Calculated properties

compound, symmetry, system, theory, remark, result
aqueous cleavage of the Ge-H bond of GeH(GeH3)2-H (a cluster model of germanium) by HF with HCl, -, "3 further explicit waters, etchant at 1 mol/L, its parts already together, direct path with no adduct", PBE0-D3(BJ)/SMD//B3LYP-D4, this method missed its lab check, "Gibbs energy of the reactant complex relative to the separated reactants (25 °C) 30.7 kJ/mol; Gibbs energy of the transition state relative to the separated reactants (Ge-F forms, Ge-H breaks and 3 H transfers, 25 °C) 118.0 kJ/mol; Gibbs energy of the product complex relative to the separated reactants (25 °C) 27.6 kJ/mol"
adjacent Se vacancies in the same plane of free-standing monolayer 1T-SnSe₂, -, -, dielectric-dependent range-separated hybrid r²SCAN, such values missed their lab check, transition level above valence band (0/-1) 2.20 eV; transition level below conduction band (0/-1) 0.16 eV; transition level relative to the vacuum level (0/-1) -4.85 eV; transition level above valence band (-1/-2) 2.54 eV; transition level below conduction band (-1/-2) -0.18 eV; transition level relative to the vacuum level (-1/-2) -4.50 eV
gas-phase reaction Al(CH3CH(CH2)CH3)2I → Al(CH3CH(CH2)CH3)(CH3CHCH2)I + CH3, -, -, a collision-limit estimate on ωB97M(2)//PBE0-D3(BJ) with Lindemann falloff, not checked against measurements, "log10 of an upper bound on the rate constant in s⁻¹ (300 °C, in 100 Pa of N2) -11.0"
N on O's site in amorphous InGaZnO4, -, "at an O site originally bonded to Zn at 1.96 Å, In at 2.03 Å, In at 2.08 Å", HISS, "a learned potential made the glass; not checked against measurements, and a related check on crystals missed; a single hole may be bound too weakly; one site in one model", effective correlation energy U 1.66 eV
the reaction Al(CH3CH(CH2)CH3)3* → Al(CH3CH(CH2)CH3)2* + CH3CH(CH2)CH3* on Al-terminated θ-CuAl2(001) precovered with 1.1 acac per nm², -, "1.83 nm² cell, acac: acetylacetonate", rev-vdW-DF2, "the barrier may be too high, as the path starts above the reactants' lowest state; the layer rearranges into a higher form than its reference, and a lower one may exist", Al-C distance in the transition state (breaking bond) 2.66 Å; magnitude of the transition state's imaginary frequency (rigid slab) 48 cm-1; net Bader charge on the adsorbate in the transition state -0.65 e; zero-point correction to the forward barrier 0.00 eV
"monoclinic (P21/c) HfO2 with Y on 12.5% of the cation sites, Si on 6.25% of the cation sites and compensating vacancies on 3.12% of the O sites", -, "stress-free, one quasi-random Hf26Y4Si2O62 cell", LDA, not checked against measurements; the polar phase is strongly distorted, energy relative to the polar Pca21 phase -16.8 meV per formula unit
neutral Ga atom interacting with a neutral Pt atom in vacuum, -, lowest electronic state found, scalar-relativistic r²SCAN, -, highest occupied orbital energy (0.35 Å apart) -3.63 eV; highest occupied orbital energy (0.4 Å apart) -3.79 eV; highest occupied orbital energy (0.45 Å apart) -3.83 eV; highest occupied orbital energy (0.5 Å apart) -3.29 eV; highest occupied orbital energy (0.6 Å apart) -3.05 eV; highest occupied orbital energy (0.7 Å apart) -3.41 eV
HF-assisted hydrolysis of the Si–O bond in the SiO₂ cluster model Si(OH)₃-OSi(OH)₃ in aqueous solution, -, "3 further explicit waters, etchant at 1 mol/L, associative path", r²SCAN-D4/SMD//B3LYP-D4, this method missed its lab check, "Gibbs energy of the reactant complex relative to the separated reactants (25 °C) -1.3 kJ/mol; Gibbs energy of the first transition state relative to the separated reactants (Si-O forms and 2 H transfers, 25 °C) 68.6 kJ/mol; Gibbs energy of the intermediate relative to the separated reactants (adduct, 25 °C) 61.5 kJ/mol; Gibbs energy of the second transition state relative to the separated reactants (Si-O breaks and 2 H transfers, 25 °C) 70.2 kJ/mol; Gibbs energy of the product complex relative to the separated reactants (25 °C) 22.0 kJ/mol"
cyclo-CCCH₂CH₂CCCH₂CH₂ adsorbed on Ir(211), -, -, optB88-vdW//rev-vdW-DF2, the same calculation in rev-vdW-DF2 missed its lab check, formation energy (against CH4(g) and H2(g)) 6.66 eV
Mo-doped polar orthorhombic (Pca2_1) HfO₂ with Mo on 12.5% of the cation sites and compensating vacancies on 6.25% of the cation sites, -, "stress-free, one quasi-random Hf26Mo4O64 cell, single domain, axis 1 the long one and 3 along the polarization as counted from fluorite", PBEsol, "not checked against measurements; uncertain, as one strain is very soft; functionals disagree widely", piezoelectric constant d33 -3.1 pm/V
nitrogen dangling bond (two silicon neighbors) with added hydrogen close to the interface between Si₃N₄ and (001) silicon, -, 4.4 Å into the amorphous Si3N4 from interface 1, HSE06, one site in one model; a lower structure may be missing; not checked against measurements, passivation reaction energy (negative if exothermic) exchanging atoms with H2 molecules (Fermi level at mid-gap of Si) -1.69 eV
gallium(III) arsenide, F4̄3m, "γ-line for a rigid shift of 1/2[11̄0] on the (111) plane, in the glide set", HSE06 on r²SCAN geometries, not checked against measurements, unstable stacking fault energy (relaxed only along the normal) 3698 mJ/m²
SiCl₂OCH(CH₃)₂ on the Si-terminated (111) surface of C54-phase TiSi₂, -, -, r²SCAN+rVV10//rev-vdW-DF2, the same calculation in rev-vdW-DF2 missed its lab check, "formation energy (against CH4(g), H2O(g), SiH4(g), HCl(g) and H2(g)) -1.41 eV"
H at an interstitial site in amorphous In-Ga-Zn oxide (In:Ga:Zn = 1:4:1 at. ratio), -, "charge -1, as a hydroxyl whose O is bonded to Ga at 1.91 Å, Ga at 1.98 Å, with the next O 1.81 Å from H", r2SCAN, a learned potential made the glass; this method's wavenumbers just missed their lab check, harmonic O-H stretch wavenumber 3253 cm-1; O-H bond length 0.988 Å; Bader charge of H 0.62 e
supported Zn_4 cluster on a single layer of WSe₂, -, lowest flat-lying form, r²SCAN+rVV10, -, shortest Zn-Zn distance within the cluster 2.60 Å; shortest distance to a surface Se atom 3.07 Å; net Bader charge on the cluster 0.26 e; net Hirshfeld spin moment on the cluster 0.0 μB; adhesion energy against the free cluster frozen in this shape (positive if bound) 1.12 eV
Si–Ge bond oxidation in Si(GeH₃)(OH)₂-GeH₃ (SiGe cluster model) by aqueous Cl₂, -, "3 further explicit waters, etchant at 1 mol/L, one-step oxidation", B3LYP-D4/C-PCM, this method missed its lab check; ωB97M-V's barriers for Ge and SiGe are far above those from measured etch rates, Gibbs energy rise at 25 °C (between the two points that set ωB97M-V's barrier) 55.9 kJ/mol
gas-phase dissociative electron attachment e⁻ + BH2(SMe) → BH(SMe) + H⁻, -, -, r²SCAN-D4//ωB97X-D3(BJ), not checked against measurements, thermochemical threshold energy at 0 K 3.50 eV
gaseous GeH3(SiMe3), -, name: (trimethylsilyl)germane, CCSD(T)//ωB97X-D3(BJ), not checked against measurements, adiabatic ionization energy 8.57 eV
gas-phase ion-pair formation e⁻ + NiH(dmap) → NiH⁻ + dmap⁺ (rearranged) + e⁻, -, dmap: 1-dimethylamino-2-propoxo, B2GP-PLYP-D3(BJ)//ωB97X-D3(BJ), not checked against measurements; a ground state's spin is unsure, thermochemical threshold energy at 0 K 8.50 eV
[Zr(C₂O₄)₂(H₂O)₄](aq), -, "square antiprismatic, singlet, ligand bound by 4 carboxyl O; ligand, in any protonation state: oxalate", ωB97M-V/SMD//B3LYP-D4 with no outer waters, -, HOMO energy -10.115 eV; LUMO energy (may be a diffuse state) 0.262 eV; continuum solvation energy -447.2 kJ/mol; dipole moment 34.54 D
α-cristobalite SiO2(101) with 4.9 single silanols per nm², -, "reaction O-Hf(C5H5)(NMe2)2* + H2O2 → O-Hf(C5H5)(NMe2)(OOH)* + HNMe2 (co-reactant's ligand exchange; following O-H* + HfCp(NMe2)3 → O-Hf(C5H5)(NMe2)2* + HNMe2; the grafted Hf is bonded to one O of the surface), 1.63 nm² cell", rev-vdW-DF2//r²SCAN+rVV10, not checked against measurements, "adsorption energy before reaction (negative if bound) -0.72 eV; reaction energy (from the separated reactants to the separated products) -0.56 eV; reaction energy (from the separated reactants to the separated products, at the best site found) -0.90 eV; reaction energy (from the separated reactants to the adsorbed products, before desorption) -1.10 eV; desorption energy of the gaseous product 0.54 eV"
p(2×2) asymmetric-dimer reconstruction of clean Si(100), -, "Cl atom (in Cl4Ta; bonded to Ta, and to Si of the surface) of reacted TaCl5 (split into Cl4Ta (on Si) and Cl (on Si)), coverage 0.85 per nm²", r²SCAN ΔSCF on r²SCAN+rVV10 geometries, not checked against measurements; other products may be lower, "core-level Cl 2p3/2 binding-energy shift (relative to Cl bonded to Ta in gaseous TaCl5, the mean over its unlike such atoms) -1.31 eV; initial-state part of the Cl 2p3/2 shift (relative to Cl bonded to Ta in gaseous TaCl5, the mean over its unlike such atoms) 0.58 eV; final-state (screening) part of the Cl 2p3/2 shift (relative to Cl bonded to Ta in gaseous TaCl5, the mean over its unlike such atoms) -1.89 eV"
an adatom of Sb on free-standing monolayer 1T-PtS2, -, -, HSE06, -, most stable charge with Fermi level in mid gap 0.00 e; highest stable charge 1 e; lowest stable charge -1 e
non-crystalline Al₂O₃ with 7.2 surface OH groups per square nanometer, -, "reaction [C2H3O2]* + Mo(C6H6)2 → [C2H3O2]Mo(C6H6)* + C6H6 at a full inhibitor layer of acetic acid (bound by AcOH + OH* → C2H3O2* + H2O; 5.4 per nm²), less one molecule per cell,, 1.11 nm² cell, gas at 10 Pa", transition-state theory on optB88-vdW//r²SCAN+rVV10, "not checked against measurements; a lower path may exist; a structure isn't fully relaxed; from a constrained structure, not a true saddle; one patch of a glass that a learned potential made; the constraint may raise the top; the reference layer relaxed to a lower form; the slab has a lower form; the true top may be higher; with estimated vibrations", "log10 of the net rate per site in s⁻¹, ignoring competing reactions (150 °C) -17.7; log10 of the net rate per site in s⁻¹, ignoring competing reactions (250 °C) -14.5; log10 of the net rate per site in s⁻¹, ignoring competing reactions (350 °C) -12.3"